RPBE//rev-vdW-DF2 run on elementary step SiH2I2* → SiHI2* + H* on CoSi(100) (Co/Si termination) precovered with 1.9 cyclopentadienyl (Cp) per nm², periodic surface cell of 1.56 square nanometres finished: E_a of the reverse step, with the products adsorbed apart as the reference = 0.37 eV, saddle-point energy with respect to the gaseous reactant = -0.65 eV
optB88-vdW//rev-vdW-DF2 run on N2O* → N2* + O* on Mo(110) precovered with 8.9 Cl/nm², periodic surface cell of 1.12 square nanometres (remark: the same calculation in rev-vdW-DF2 missed its lab check on clean surfaces' barriers; the layer rearranges into a higher form than its reference, and a lower one may exist; the barrier may be far too high, as the path may not begin at the reactant's lowest pose) finished: E_a of the reverse step, with the products adsorbed apart as the reference = 3.36 eV